Relaxed structures from a DFT study of the reaction Mo((CH3)3CN)2(N(CH3)2)2* → Mo(CH3C(CH2)(CH3)N)((CH3)3CN)(N(CH3)2)2* + H* on Si-terminated tetragonal MoSi2(112) precovered with 3.6 I per nm²

They can include metastable forms and reference structures, such as a clean host or a free molecule. Learned potentials proposed many of the starting structures, and made any amorphous part.

A slab (I6Mo32Si80), relaxed in rev-vdW-DF2 with the first 64 atoms held:
118
Lattice="12.8556 0 0 -0.0108 12.8556 0 0 0 27.5" pbc="T T F"
Si 0.033 0.033 6
Si 6.461 0.033 6
Si 3.244 3.247 6
Si 9.672 3.247 6
Si 0.028 6.461 6
Si 6.456 6.461 6
Si 3.239 9.675 6
Si 9.667 9.675 6
Si 4.03 0.817 6.673
Si 10.458 0.817 6.673
Si 0.814 4.031 6.673
Si 7.242 4.031 6.673
Si 4.025 7.245 6.673
Si 10.453 7.245 6.673
Si 0.808 10.459 6.673
Si 7.236 10.459 6.673
Mo 1.63 1.631 7.321
Mo 8.058 1.631 7.321
Mo 4.841 4.845 7.321
Mo 11.269 4.845 7.321
Mo 1.624 8.059 7.321
Mo 8.052 8.059 7.321
Mo 4.836 11.273 7.321
Mo 11.263 11.273 7.321
Si 5.657 2.445 7.968
Si 12.085 2.445 7.968
Si 2.44 5.659 7.968
Si 8.868 5.659 7.968
Si 5.652 8.873 7.968
Si 12.079 8.873 7.968
Si 2.435 12.087 7.968
Si 8.863 12.087 7.968
Si 0.015 0.015 8.641
Si 6.443 0.015 8.641
Si 3.226 3.229 8.641
Si 9.654 3.229 8.641
Si 0.01 6.443 8.641
Si 6.438 6.443 8.641
Si 3.221 9.657 8.641
Si 9.649 9.657 8.641
Mo 4.042 0.829 9.289
Mo 10.47 0.829 9.289
Mo 0.826 4.043 9.289
Mo 7.253 4.043 9.289
Mo 4.037 7.257 9.289
Mo 10.465 7.257 9.289
Mo 0.82 10.471 9.289
Mo 7.248 10.471 9.289
Si 1.642 1.643 9.937
Si 8.069 1.643 9.937
Si 4.853 4.857 9.937
Si 11.281 4.857 9.937
Si 1.636 8.071 9.937
Si 8.064 8.071 9.937
Si 4.847 11.285 9.937
Si 11.275 11.285 9.937
Si 5.639 2.427 10.609
Si 12.066 2.427 10.609
Si 2.422 5.641 10.609
Si 8.85 5.641 10.609
Si 5.633 8.855 10.609
Si 12.061 8.855 10.609
Si 2.417 12.069 10.609
Si 8.845 12.069 10.609
Mo 6.449 0.011 11.247
Mo 0.018 0.013 11.25
Mo 3.227 3.237 11.254
Mo 9.66 3.226 11.254
Mo 0.011 6.46 11.273
Mo 6.437 6.452 11.255
Mo 3.222 9.657 11.258
Mo 9.672 9.655 11.257
Si 4.034 0.816 11.848
Si 4.013 7.251 11.85
Si 7.234 10.445 11.847
Si 0.783 10.468 11.825
Si 10.458 0.804 11.852
Si 0.812 4.026 11.858
Si 7.236 4.014 11.851
Si 10.439 7.253 11.861
Si 4.863 4.825 12.725
Si 11.269 4.819 12.724
Si 1.629 8.056 12.748
Si 4.84 11.287 12.734
Si 1.639 1.636 12.754
Si 8.07 1.63 12.764
Si 8.071 8.042 12.76
Si 11.271 11.28 12.802
Mo 5.63 2.409 13.129
Mo 12.06 2.412 13.135
Mo 8.831 5.601 13.115
Mo 2.419 12.08 13.119
Mo 2.407 5.617 13.176
Mo 5.617 8.83 13.185
Mo 8.83 12.058 13.151
Mo 12.042 8.839 13.266
Si 0.048 0.036 13.849
Si 6.461 0.041 13.842
Si 3.279 3.213 13.849
Si 0.056 6.393 13.849
Si 9.655 9.631 13.844
Si 9.696 3.232 13.858
Si 6.527 6.408 13.856
Si 3.298 9.646 13.851
Si 4.145 6.988 14.309
Si 1.016 10.369 14.265
Si 7.25 10.39 14.317
Si 4.046 0.707 14.45
Si 10.463 0.747 14.438
Si 7.272 3.879 14.446
Si 10.551 6.874 14.438
Si 0.881 3.817 14.474
I 12.657 9.395 16.229
I 4.014 0.543 16.948
I 10.384 0.627 16.937
I 7.095 3.84 16.94
I 10.215 6.77 16.927
I 0.892 3.872 16.971
